First-principles data

With PBEsol+D3(BJ), we obtain for AlB$_3$N$_4$ (P$\bar{4}$3m, #215) (+4.5% axial strain in the [111] direction) a calculated electronic band gap of 3.2 eV. Calculations on Sr$_2$AlBiO$_6$ (Fm$\bar{3}$m, #225) (at the lattice parameters of Sr$_2$FeBiO$_6$) with RPBE yield a calculated electronic band gap of 0.0 eV. With PBEsol, we obtain for GeBiSbTe4 (C2/m) (-1.6% biaxial strain in the (001) plane) a calculated electronic band gap of 0.0 eV. Experimentally, unstrained GeBiSbTe4 (trigonal, R-3m) has a band gap of 0.2 eV. With r²SCAN+rVV10, we obtain for ordered GeS$_{0.25}$Te$_{0.75}$ (Pm, #6) a calculated electronic band gap of 0.2 eV. With r²SCAN+rVV10, we obtain for LaLuAl$_2$O$_6$ (Pmma, #51) (Pmma chemical order, 33% hetero-pairs) a calculated electronic band gap of 4.8 eV. Calculations on Na$_3$SbO$_3$ (I$\bar{4}$3m, #217) (at p = 6 GPa) with PBE+D3(BJ) yield a calculated electronic band gap of 3.0 eV. Calculations on wurtzite ZnSe (P63mc) with GW (G₀W₀@PBE) yield a calculated electronic band gap of 2.4 eV. In experiments on ZnSe (P63mc), the band gap is 2.8 eV (wurtzite, 300 K, direct). Calculations on ordered In$_{0.75}$Al$_{0.25}$Sb (Cm, #8) with r2SCAN yield a calculated electronic band gap of 0.5 eV. With optB88-vdW, we obtain for BaB$_2$ZrO$_6$ (R$\bar{3}$, #148) (+1% biaxial strain parallel to (0001)) a calculated electronic band gap of 4.2 eV. With rev-vdW-DF2, we obtain for BaCaTi$_2$O$_6$ (P4/mmm, #123) a calculated electronic band gap of 1.8 eV. With PBE, we obtain for ordered Ge$_{0.2}$Si$_{0.8}$C (I$\bar{4}$, #82) (at the lattice parameters of SnSi$_4$C$_5$) a calculated electronic band gap of 1.5 eV. Calculations on MgCoNi$_2$C (P4/mmm, #123) ([100]–[001] shear strain: +1.5%) with r2SCAN yield a calculated electronic band gap of 0.0 eV.